CaZr2N3 in Immm / r2SCAN / electric field gradient Vzz at Ca 0.72 ×10²¹ V/m² / Ca-site field-gradient asymmetry parameter 0.92 / Ca NQCC (absolute value) 0.711 MHz / highest pure quadrupole resonance frequency of calcium 0.138 MHz / electric field gradient Vzz at Zr 7.41 ×10²¹ V/m² / Zr-site field-gradient asymmetry parameter 0.28
Fr2NbI2Br4 in I4/mmm / r2SCAN+rVV10 / electric field gradient Vzz at Fr -5.31 ×10²¹ V/m² / Fr-site field-gradient asymmetry parameter 0.82 / electric field gradient Vzz at Nb 10.4 ×10²¹ V/m² / Nb-site field-gradient asymmetry parameter 0.23 / Nb NQCC (absolute value) 80.8 MHz / highest pure quadrupole resonance frequency of niobium 13.4 MHz
Rb2Nb3Cl9 in C2/m / r2SCAN+rVV10 / electric field gradient Vzz at Rb -3.81 ×10²¹ V/m² / Rb-site field-gradient asymmetry parameter 0.51 / Rb NQCC (absolute value) 12.3 MHz / highest pure quadrupole resonance frequency of rubidium 6.42 MHz
CsBa2YCl8 in P2/m / r2SCAN+rVV10 / electric field gradient Vzz at Cs -6.75 ×10²¹ V/m² / Cs-site field-gradient asymmetry parameter 0.17 / Cs NQCC (absolute value) 0.559 MHz / highest pure quadrupole resonance frequency of cesium 0.120 MHz / electric field gradient Vzz at Ba -7.63 ×10²¹ V/m² / Ba-site field-gradient asymmetry parameter 0.60
Ca2CoNi3As4 in P-4m2 / r2SCAN / electric field gradient Vzz at Ca 0.43 ×10²¹ V/m² / Ca-site field-gradient asymmetry parameter 0.37 / Ca NQCC (absolute value) 0.423 MHz / highest pure quadrupole resonance frequency of calcium 0.089 MHz / electric field gradient Vzz at Co -4.69 ×10²¹ V/m² / Co-site field-gradient asymmetry parameter 0.00
BaSc2As2O in P4/mmm / r2SCAN / electric field gradient Vzz at Ba 0.59 ×10²¹ V/m² / Ba-site field-gradient asymmetry parameter 0.00 / Ba NQCC (absolute value) 3.38 MHz / highest pure quadrupole resonance frequency of barium 1.69 MHz / electric field gradient Vzz at Sc -4.02 ×10²¹ V/m² / Sc-site field-gradient asymmetry parameter 0.75
Nd2Cu2O5 in Pbam / r2SCAN+U / electric field gradient Vzz at Cu -8.11 ×10²¹ V/m² / Cu-site field-gradient asymmetry parameter 0.14 / Cu NQCC (absolute value) 43.1 MHz / highest pure quadrupole resonance frequency of copper 21.6 MHz
Cs2Cu2PuO6 in C2/m / r2SCAN+U / electric field gradient Vzz at Cs -2.53 ×10²¹ V/m² / Cs-site field-gradient asymmetry parameter 0.95 / Cs NQCC (absolute value) 0.210 MHz / highest pure quadrupole resonance frequency of cesium 0.041 MHz / electric field gradient Vzz at Cu 3.85 ×10²¹ V/m² / Cu-site field-gradient asymmetry parameter 0.61
K4TlNp3O12 in Im-3m / r2SCAN+U / electric field gradient Vzz at K 0.65 ×10²¹ V/m² / K-site field-gradient asymmetry parameter 0.00 / K NQCC (absolute value) 0.941 MHz / highest pure quadrupole resonance frequency of potassium 0.470 MHz / electric field gradient Vzz at Tl 0.00 ×10²¹ V/m²
Cs2RbNpF8 in I-4m2 / r2SCAN+U / electric field gradient Vzz at Rb -2.01 ×10²¹ V/m² / Rb-site field-gradient asymmetry parameter 0.07 / Rb NQCC (absolute value) 6.49 MHz / highest pure quadrupole resonance frequency of rubidium 3.25 MHz / electric field gradient Vzz at F 7.09 ×10²¹ V/m² / F-site field-gradient asymmetry parameter 0.22
C11H14ClN3O2S in P-1 / r2SCAN+rVV10 / electric field gradient Vzz at S 18.4 ×10²¹ V/m² / S-site field-gradient asymmetry parameter 0.81 / S NQCC (absolute value) 30.8 MHz / highest pure quadrupole resonance frequency of sulfur 17.0 MHz / electric field gradient Vzz at Cl 35.0 ×10²¹ V/m² / Cl-site field-gradient asymmetry parameter 0.14
CaCoB in P4/nmm / r2SCAN+rVV10 / electric field gradient Vzz at Ca -2.61 ×10²¹ V/m² / Ca-site field-gradient asymmetry parameter 0.00 / Ca NQCC (absolute value) 2.58 MHz / highest pure quadrupole resonance frequency of calcium 0.552 MHz / electric field gradient Vzz at Co 2.93 ×10²¹ V/m² / Co-site field-gradient asymmetry parameter 0.00